Calculated properties

formula & symmetry & system & method & remark & result \\
\hline
CoPSe & P2$_1$/c & - & PET-OMat-S (machine-learned potential) & - & lowest optical phonon at the zone centre (negative if imaginary) 127.0 cm⁻¹ \\
PtSeTe & C2/m & S substituting for Se (site 2 of 2), 1 in 12 & TM & - & density of states within about 0.4 eV of the Fermi level 0.332 states/eV per atom \\
Fe$_3$O$_4$ & Cmcm & substitutional As impurity at the O site (site 2 of 3), 1 in every 24 substituted & r2SCAN & - & largest spin moment on one atom 3.882 μB \\
Nb$_4$N$_5$ & I4/m & - & HSE06 & - & density of states within about 0.4 eV of the Fermi level 0.168 states/eV per atom \\
Ca$_4$In$_2$O & I4$_1$/amd & substitutional Sr impurity at the Ca site (13-fold site), 1 in every 16 substituted & r²SCAN+rVV10 & - & density of states within about 0.4 eV of the Fermi level 0.297 states/eV per atom \\
Fe2Pd8Ag & - & (100) film, about 13 Å thick (on the ordered crystal's own axes), with Ni for the outermost Fe & HSE06 & - & density of states within about 0.2 eV of the Fermi level 0.358 states/eV per atom; spin polarisation near the Fermi level -39.91 %; largest spin moment on one atom 3.796 μB \\
Zr$_3$Pd$_2$NiAl$_3$ & P$\bar{6}$2m & - & MS0 & - & density of states within about 0.4 eV of the Fermi level 0.511 states/eV per atom \\
Ca$_3$ZnAl$_3$Sn$_2$ & P$\bar{6}$2m & (10$\bar{1}$0) surface, film 6.3 angstroms in thickness & LDA & - & density of states within about 0.2 eV of the Fermi level 0.681 states/eV per atom \\
Fr2LiAlF6 & P-3m1 & neutral F vacancy, 30-atom cell & HSE06 & - & calculated widest gap near the Fermi level 6.332 eV; calculated gap between filled and empty levels 1.267 eV; net spin moment of the cell 1 μB; largest spin moment on one atom 0.051 μB \\
ordered MgSe$_{0.5}$Te$_{0.5}$ & R$\bar{3}$m & (11$\bar{2}$0) surface, film 12.1 angstroms in thickness & PBEsol & - & surface energy 0.62 J/m2 \\
Nb9Bi2S16 & C2/m & far pair & r²SCAN+D3(BJ) & - & shortest distance between the two Bi atoms 4.476 Å \\
ordered Sn$_{0.5}$Ge$_{0.2}$Si$_{0.3}$ & Imm2 & neutral Ge vacancy defect (site 2 of 2), 30 atoms/cell & r²SCAN+D3(BJ)-ATM & - & density of states within about 0.4 eV of the Fermi level 0.220 states/eV per atom \\
Mg3La3Au2In & P-62m & (10-10) surface, 6.5 Å film & r²SCAN+SOC & doubtful: it includes the strain energy of another functional's geometry & surface energy 1.05 J/m2 \\
RuCu$_3$Al$_8$ & Pm$\bar{3}$m & neutral Al-on-Cu antisite, 24 atoms/cell & HSE06 & - & density of states within about 0.4 eV of the Fermi level 0.324 states/eV per atom \\
NiCo$_2$Se$_4$ & I4$_1$/amd & substitutional P impurity at the Se site, 1 in every 16 substituted & r²SCAN+rVV10+SOC & - & density of states within about 0.4 eV of the Fermi level 0.555 states/eV per atom \\
Co$_3$PtPd$_2$ & C2/m & - & EAM (force field) & - & bulk modulus 216 GPa \\
ordered GeS$_{0.375}$Te$_{0.625}$ & Pm & neutral Ge-on-S antisite (site 1 of 3), 32-atom supercell, referenced to the pure elements & LDA & doubtful: it includes the strain energy of another functional's geometry & formation energy 1.66 eV \\
Rb2SnBr2Cl4 & I4/mmm & - & HISS & - & calculated band gap 4.03 eV \\
Y$_2$RuAgC & P4/mmm & substitutional N impurity at the C site, 1 in every 6 substituted & SOGGA11 & - & density of states within about 0.4 eV of the Fermi level 0.429 states/eV per atom \\
KIrTeSe & C2/m & - & LDA & - & calculated band gap 0.70 eV \\
Sr$_4$Hf$_2$Ti$_2$O$_{11}$ & Pm & - & PBEsol & - & formation energy -3.17 eV/atom \\
Ag$_3$VF$_8$ & C222 & neutral native F interstitial, 36-atom supercell, referenced to the pure elements & PBEsol & - & formation energy -1.74 eV \\
Ti$_3$PN & Cmcm & (1 1 0) surface, film 9.1 angstroms in thickness & LDA & doubtful: it includes the strain energy of another functional's geometry & surface energy 2.76 J/m2 \\
NbGeTe$_4$ & Cmc2$_1$ & - & HSE12s & - & density of states within about 0.4 eV of the Fermi level 0.361 states/eV per atom \\